Compound  Space group  System  Method  Calculated photon energy of the first bright exciton (counted from G0W0's gap) [eV]
triclinic calcium pyrovanadate  P-1  gap: G0W0  the Bethe-Salpeter equation (on r2SCAN's bands, from G0W0's gap)  3.93